Within HISS, the (010) face of monoclinic Ba4Sr2Ca3 (space group C2/m) (7.0 Å thick) (remark: doubtful: it includes the strain energy of another functional's geometry) is found to have a surface energy of 0.3 J/m².
Hf incorporated on the Ca sublattice in trigonal BaCaPt2Ga2 (space group P-3m1) (1 out of 4) was studied in r2SCAN, where its lattice constant a equals 4.455 Å, its lattice constant c equals 7.982 Å, its mean distance from the doped site to its 12 nearest neighbours equals 2.942 Å and its change in volume per atom equals -2.628 %.
The (10-10) face of trigonal Co2AuCuSn4 (space group P-3m1) (10.5 Å thick) was studied in HISS, where its calculated band gap equals 0.0 eV.
Ge incorporated on the Sb sublattice in trigonal Sn2Sb2Se5 (space group P-3m1) (1 out of 8) was studied in LDA, where its calculated gap between filled and empty levels equals 0.000 eV.
A (110)-oriented film of GaAlGe (film thickness ~11 Å, plane indexed on the ordered lattice, Mg replacing the outermost Al atoms) was studied in HSE06, where its calculated band gap equals 0.0 eV.
A neutral Ca self-interstitial in hexagonal CaSb (space group P-62m) (36 atoms/cell) was studied in PBEsol, where its calculated gap between filled and empty levels equals 0.000 eV.
ZrCrTa2C4 (space group C2/m) was studied in PBEsol (remark: doubtful: it relaxed to a cell whose proportions differ from the given one's by over 8%), where its net moment equals 0.2 μB per atom.
CsYSnCl6 (space group P312) was studied in HSE12s, where its calculated smallest direct gap equals 4.853 eV.
The neutral Xe interstitial in tetragonal HfMoO4 (space group I41/amd) (24 atoms/cell) was studied in r2SCAN (remark: doubtful), where its net spin moment of the cell equals 4 μB and its largest spin moment on one atom equals 1.132 μB.
In substituting for Ag in Ag2HgSnSe4 (space group Pmn21) (1 in 8) was studied in TM (remark: doubtful: it includes the strain energy of another functional's geometry), where its substitution energy equals -0.3 eV.
orthorhombic Ca3InGa (space group Cmcm) was studied in PBEsol, where its energy of formation equals -0.4 eV per atom.
Within PET-OMAD-S (machine-learned potential), hexagonal Pt2Pd7 (space group P-62m) is found to have a bulk modulus of 210 GPa.
Within PBEsol+SOC, FeOs2RuAl8 (space group Pm) is found to have a net moment of 0.1 μB per atom.
S incorporated on the P sublattice in tetragonal Ga4PAsSb2 (space group I-4) (1 out of 4) was studied in r2SCAN+D4, where its substitution energy equals 0.5 eV.
Within PBEsol, the (100) face of tetragonal SrAg2GeSi (space group I4mm) (6.6 Å thick) is found to have a density of states within about 0.2 eV of the Fermi level of 0.411 states/eV per atom.
Within HSE06, the (100) surface of Ti4TaN4 (space group I4/m) (13.3 Å film) is found to have a calculated band gap of 0.0 eV.
Within HSE06, the (0001) face of rhombohedral InSnI3 (space group R-3) (7.8 Å thick) is found to have a calculated band gap of 2.6 eV.
Within r2SCAN+SOC, the neutral H interstitial in tetragonal BaCuSi (space group P4/nmm) (24-atom supercell, referenced to the pure elements) is found to have a defect formation energy of -0.4 eV.
A (10-10)-oriented film of Sr2CaAg6 (~7 Å thick ({11-20} of the parent hexagonal lattice)) was studied in LDA (remark: doubtful: the k-mesh, or the interpolation on it, may be too coarse), where its work function equals 3.7 eV.
The (110) face of cubic NbMnRuIr (space group F-43m) (4.4 Å thick) was studied in PBEsol+DMFT, where its calculated band gap equals 0.0 eV.
Within r2SCAN, a neutral Cr-on-Al antisite in CrPt2Al (space group P4/mmm) (32-atom cell) is found to have a mean outward shift of the defect site's first shell of neighbours of 0.013 Å and a largest shift of a host atom of 0.018 Å.
Within MACE-MPA-0+D3(BJ) (machine-learned potential), a 2D slab of monoclinic Hf3PtS8 (space group P2/m) (N = 2 layers) is found to have a cleavage energy of 0.5 J/m².
Within PET-OMAD-S (machine-learned potential), Sr2Au3Ga (space group Pmm2) is found to have a shear modulus (Hill average) of 20.04 GPa, a Young's modulus (Hill average) of 53.47 GPa, a Poisson's ratio (Hill average) of 0.334, a longitudinal speed of sound in a polycrystal of 2.912 km/s, a transverse speed of sound in a polycrystal of 1.453 km/s and an elastic Debye temperature of 167.4 K.
Within PET-MAD-S 1.6+D3(BJ) (machine-learned potential), RbAlSe2 (space group C2/c) is found to have a bulk modulus of 18 GPa.